GFN1-xTB (tight binding) gives Mo3WS4Se4 [P3m1, #156] (+1.2% biaxial strain in the (0001) plane) (remark: doubtful: it relaxed to a cell whose proportions differ from the given one's by over 8%) an E_strained − E_unstrained of 2.943 meV atom⁻¹ and a mean in-plane stress σ∥ (positive = tensile) of 2.087 GPa. DFT-LDA gives Na2K2OBr2 [I4/mmm, #139] (remark: doubtful) a directionally averaged hole effective mass (harmonic mean) of 1.328 m₀. GGA-PBE predicts that ScHf3Al12 [P4mm] (-2% uniaxial strain along [001]) has a computed energy band gap of 0.0 eV. GGA-PBEsol predicts that Hf3Nb2O10 [I4/mmm] (+2.4% biaxial strain in the (001) plane) has an average volume per atom of 11 Å³ per atom.